First-principles data

compound; symmetry; system; theory; remark; result
rhombohedral Fe2Co3 intermetallic; R-3m, No. 166; (0001) surface plane, 8.1 Å thick film; HSE06; -; computed Eg 0.00 eV
triclinic Re2STe3; P-1, No. 2; two-dimensional structure, 1 monolayer; vdW-DF; doubtful: it includes the strain energy of another functional's geometry; E_form 0.03 eV per atom
tetragonal calcium lanthanum arsenide (CaLa2As2); P4/mbm, No. 127; (100) surface plane, 4.0 Å thick film; r²SCAN; -; E_surf 1.23 J m⁻²
YPd2Sn; -; (110) film, about 7 Å thick, with Au for the outermost Pd; LDA; -; WF 4.12 eV